Computed values

When K7WMo7O24 (R3m) is calculated with r²SCAN, the atomic volume is 12.2 Å³/atom. We ran r²SCAN on RhSnSbO6 (Pc) and found that its r2SCAN-BTE κl ∥ a at 300 K is 23.26 W m-1 K-1, its r2SCAN lattice thermal conductivity κL in the b direction at 300 K from the phonon Boltzmann equation is 24.38 W m-1 K-1, its κL along c at 300 K (r2SCAN-BTE) is 21.63 W m-1 K-1, its r2SCAN BTE mean free path Λ50 at 50% thermal conductivity accumulation at 300 K is 164.5 nm, its lattice contribution to the thermal conductivity at 300 K (directional average, single isotope per element, r2SCAN + BTE) is 23.68 W m-1 K-1 and its proportion of heat-carrying phonon scattering due to four-phonon interactions in an r2SCAN BTE calculation at 300 K is 2.1 %. We ran r²SCAN on CuBeSe2 (P-4m2) and found that its G-modulus is 29 GPa and its modulus of elasticity in tension is 77 GPa. When BaTiO(BO3)F (P63) is calculated with r²SCAN, the density is 4.52 g/cm^3, the formation energy with respect to competing phases is 60 meV/atom and the cohesive energy per atom is 6.40 eV atom⁻¹. We ran r2SCAN+rVV10 on KNbO2 (P6_3/mmc) and found that its atomic volume is 12.5 Å³/atom. When the (11-20) surface plane of TlIn2I3 (P-3m1) is calculated with r2SCAN+rVV10, the surface energy γ is 0.23 J/m2. When the (111) surface of Li2MgAg (Fm-3m) is calculated with r²SCAN, the work function Φ is 3.28 eV. When Sm4Si2O7Se3 (I4_1/amd) is calculated with r2SCANh (remark: without LO-TO splitting), the highest-frequency Γ mode without LO–TO splitting is 1027 cm^-1. We ran r²SCAN on CuAu-type InGaAs2 and found that its atomic volume is 25.5 Å³/atom. When LiScPt (F-43m) is calculated with r²SCAN, the atomic volume is 19.6 Å³/atom. We ran r2SCAN+rVV10 on MgAl2Ge2 (P-3m1) and found that its G-modulus is 40 GPa and its modulus of elasticity in tension is 101 GPa. We ran r²SCAN on TlBiS2 (R-3m) and found that its density is 7.26 g/cm^3, its formation energy with respect to competing phases is -19 meV/atom and its cohesive energy per atom is 3.06 eV atom⁻¹. When Tl2Te2O7 (Imma) is calculated with r²SCAN, the K0 is 113 GPa. We ran r²SCAN on CaLa(O2)2F (Cmcm) and found that its enthalpy of formation is -2.60 eV atom⁻¹. When MoSBr (F-43m) is calculated with r²SCAN, the atomic volume is 21.0 Å³/atom. We ran phonons alone in r2SCAN, at 300 K on YNbB4 (Pmmm) and found that its electron mean free path λ at 300 K (r2SCAN, with any SOC correction) is 19.1 nm and its ρph(300 K) from r2SCAN with any SOC correction is 14.70 μΩ-cm. We ran r²SCAN on the (11-26) surface plane of V2Mo6MnFe (R3m) and found that its surface energy γ is 2.97 J/m2. We ran r²SCAN on Pd6PH2 (Pmma) and found that its atomic volume is 12.2 Å³/atom. We ran r²SCAN on Na2BaO (P4/nmm) and found that its density is 2.82 g/cm^3, its formation energy with respect to competing phases is 33 meV/atom, its cohesive energy per atom is 3.10 eV atom⁻¹ and its total DOS at the Fermi energy is 0.26 per eV per atom. When NaPd3Hg5 (Aem2) is calculated with r²SCAN, the magnetic moment per atom is 0.00 Bohr magnetons per atom. When In6SnO7(OH)7 (P1) is calculated with r²SCAN, the atomic volume is 10.1 Å³/atom. We ran HSEsol on AgHg2GaSCl3 (P-1) and found that its calculated lowest direct bandgap is 1.92 eV, its calculated SOC-corrected band gap is 2.00 eV, its density is 5.80 g/cm^3 and its formation energy with respect to competing phases is 34 meV/atom. When Cu2NiGeO4 (C2/m) (temperature: 300) is calculated with Boltzmann equation in the hybrid HSE06, the mode-averaged relative phonon linewidth ⟨Γ/ω⟩ (HSE06 + BTE, 300 K) is 1.15 % and the fractional contribution of the wave-like channel to κph at T = 300 K (BTE, HSE06 force constants) is 0.84 %. We ran r²SCAN on the (103) surface plane of Ge4Si5O18 (C2/c) and found that its E_vac − E_VBM is 8.37 eV. We ran PBEsol, Reuss's bound at 300 K on CuBe2AlO4 (P-3m1) and found that its BR (300 K, PBEsol) is 188.3 GPa. When Gd3Y13O24 (P1) is calculated with derived from displacements and Berry phases for the dielectric response (r2SCAN), the average polar-mode frequency ⟨ω⟩ is 308 cm^-1. We ran r²SCAN on the (001) surface of Cd4Sb4AsP3 (C2) and found that its surface energy γ is 0.38 J/m2. When the (310) surface plane of ZrCr2 (I4_1/amd) is calculated with r²SCAN, the surface energy γ is 2.07 J/m2. When Be4Si3P2Se3 (P-4m2) is calculated with r²SCAN, the G-modulus is 63 GPa and the modulus of elasticity in tension is 153 GPa. When the (10-12) surface of Sr3In4Ga2As6 (P63mc) is calculated with r²SCAN (remark: may be polar), the surface energy γ is 0.74 J/m2. When HfSnO4 (Cmmm) (temperature: 300, grain: 20) is calculated with r²SCAN, the κL along c at 300 K (r2SCAN-BTE) is 44.83 W m-1 K-1. We ran r²SCAN on HgZn3Se4 (I-42m) and found that its magnetic moment per atom is 0.00 Bohr magnetons per atom.